## BaSe3 (barium triselenide) (Cmcm), As on the Se site (5-fold site), 1/24 substitution
hybrid DFT (HSE06) results
remark: doubtful: it includes the strain energy of another functional's geometry
substitutional energy: 1.53 eV

## Al9PtMoW (P312), Sn on the Al site (site 4 of 4), 1/27 substitution
PET-OMat-S (machine-learned potential) results
substitutional energy: 1.23 eV

## Sc2PBi (P63/mmc), Sn substituting for Bi, 1 in 8
OFR2 results
remark: doubtful: it includes the strain energy of another functional's geometry
substitutional energy: 0.41 eV

## Al3PdZr3Ge2 (P31m), Zn on the Ge site, 1/6 substitution
MS2 results
remark: doubtful: it includes the strain energy of another functional's geometry
substitutional energy: 0.44 eV

## ScGeO (P4/nmm), N on the O site, 1/8 substitution
MACE-MPA-0 (machine-learned potential) results
substitutional energy: 3.72 eV

## keithconnite (Pd20Te7), Pt on the Pd site (site 3 of 4), 1/20 substitution
MACE-MPA-0 (machine-learned potential) results
substitutional energy: 0.45 eV

## Sc2ZnO4 (R3m), S substituting for O (site 2 of 4), 1 in 16
MS-PBEl results
remark: doubtful: it includes the strain energy of another functional's geometry
substitutional energy: 3.42 eV

## GaZn2Hf2 (P4/mbm), Hg on the Ga site, 1/6 substitution
AM05 results
remark: doubtful: it includes the strain energy of another functional's geometry
substitutional energy: 0.02 eV

## NbRbS3 (Cm), As on the S site (site 3 of 4), 1/18 substitution
DFT-LDA results
remark: doubtful: it includes the strain energy of another functional's geometry
substitutional energy: 2.21 eV

## GaIn5P5As (Cm), Te on the P site (site 5 of 5), 1/15 substitution
hybrid DFT (HSE06) results
remark: doubtful
substitutional energy: 1.03 eV

## AuSr8P5 (I-4), As on the P site (site 2 of 2), 1/10 substitution
DFT (PBEsol) results
substitutional energy: -0.10 eV

## AlWNb6 (Pm-3), Ga on the Al site, 1/4 substitution
DFT (r2SCAN) results
substitutional energy: -0.09 eV